First-principles data

Crystal; Space group; Method; Energy of formation [eV/atom]; expt.
Ta1 Te3; #11; r2SCAN+rVV10; -0.29; -
Ac1 Se1 Te1; #14; r2SCAN meta-GGA; -1.89; -
NbSe2Cl2; P-1; vdW-DF-cx; -1.04; -
TiIr; P4/mmm; GGA-PBEsol; -0.84; -
Au2 Cs1 Sb2 Sr1; #164; r2SCAN+rVV10; -0.74; -
CrB-type titanium monoboride; -; r2SCAN meta-GGA; -0.89; TiB (Pnma): formation enthalpy -38.3 kcal/mol (298 K, high-temperature equilibrium)
Na3ScBr6; P-31c; r2SCAN meta-GGA; -1.87; -
B1 N1 Ru1 Th1; #129; r2SCAN meta-GGA; -1.08; -